Calculated properties

Q: What does r2SCAN give for B1 AgCl(001) (thickness t = 16.6 Å)?
A: The surface energy per unit area is 0.23 J/m2.

Task: estimate the PBE result for tetragonal NaZnSb(100) in P4/nmm (thickness t = 11.2 Å).
Answer: ⟨d$_{NN}$⟩ 2.863 Å, z$_{max}$ − z$_{min}$ of the slab's atomic positions 9.333 Å and minimum distance between any two atoms 2.630 Å

Task: estimate the r2SCAN result for neutral V$_\text{O}$ (site 4 of 4) in monoclinic Mg$_2$ZnO$_3$ in P2/m (48-atom simulation cell).
Answer: average outward breathing displacement of the defect's nearest neighbours -0.035 Å and displacement d$_{max}$ of the most displaced host atom 0.252 Å

Task: estimate the r2SCAN+D3(BJ) result for monoclinic SnSi$_2$CGe$_2$(010) in Cm (thickness t = 3.7 Å).
Answer: computed band gap 0.93 eV